Simulation summary

D024 Pt$_3$Zr, free holes by r2SCAN + spin-orbit coupling (remark: The undoped crystal's own electrons and holes change the coefficient by 10 μV/K or more up to 10²⁰ per cm³ at 300 K, up to 10²¹ at 600 K and up to 10²¹ at 900 K, and the second set's often at heavier doping and lower temperature too. Those values, of which some even have their sign reversed, hang on the overlap, and on giving electrons and holes the same relaxation time. HSE06 gives these bands no gap) => maximum PF/τ at 300 K 1e-05 ×10¹⁰ W/(m K² s), maximum PF/τ at 600 K 1.1 ×10¹⁰ W/(m K² s), maximum PF/τ at 900 K 4.8 ×10¹⁰ W/(m K² s)
BaAu2GeS4 (C2221), at 300 K by r2SCAN => lattice thermal conductivity (κ$_l$) along [100] 1.8 W/m·K, phonon thermal conductivity along b 0.66 W/m·K, phonon thermal conductivity parallel to c 0.57 W/m·K
NiO$_3$Si (#15), at 300 K by r2SCAN+U => cubic force at classical thermal amplitudes (% of harmonic) 14, four-phonon percentage of the total scattering rate of heat-carrying phonons 12, tunnelling contribution as a percentage of thermal conductivity 9
MgO (#186), at 600 K by r2SCAN => cubic force at classical thermal amplitudes (% of harmonic) 24, four-phonon percentage of the total scattering rate of heat-carrying phonons 10, tunnelling contribution as a percentage of thermal conductivity 1